Calculated properties

At the HSE06 level, Sn4SSe3 in P-1 (remark: doubtful: it includes the strain energy of another functional's geometry) shows a ΔE vs. Pm order of 7.404 meV/atom. According to PET-OMat-S (machine-learned potential), Ga2InAlP3As in Imm2 has a ΔE vs. Pm order of -0.621 meV/atom.